First-principles data

| formula | space group | functional | net moment [μB/atom] |
|---|---|---|---|
| MgHfRh2 | Fm-3m | DFT-PBEsol | 0.00 |
| CaBe2Si2 | I4/mmm | r2SCAN+rVV10 | 0.00 |